Computed values

Crystal & Symmetry & Case & Method & Remark & Result \\
\hline
monoclinic hafnium(IV) oxide & P2₁/c, no. 14 & complex of Sc on the Hf site and Sc on the Hf site & HSE06 hybrid DFT & the host may rearrange around Sc_Hf–Sc_Hf(+2); the host may rearrange around Sc_Hf–Sc_Hf(+1) & trap level E_t − E_v (+1/+2) 0.22 eV; trap depth E_c − E_t (+1/+2) 5.47 eV \\
spinel ZnGa2O4 & Fd-3m & interstitial Ga & DD-RSH-CAM & - & trap level E_t − E_v (+2/+3) 4.70 eV; trap depth E_c − E_t (+2/+3) 1.14 eV; trap level E_t − E_v (+1/+2) 4.97 eV; trap depth E_c − E_t (+1/+2) 0.88 eV \\
Be₂CdSe₃ & Fdd2, no. 43 & Cd self-interstitial & r2SCAN with HSE06 band edges & - & trap level E_t − E_v (-2/-1) 3.23 eV; trap depth E_c − E_t (-2/-1) 0.11 eV \\
Sb2TeSe2 & R3m & interstitial H & r2SCAN+rVV10 with HSE06 band edges & - & trap level E_t − E_v (-1/+1) 0.32 eV; trap depth E_c − E_t (-1/+1) 0.33 eV \\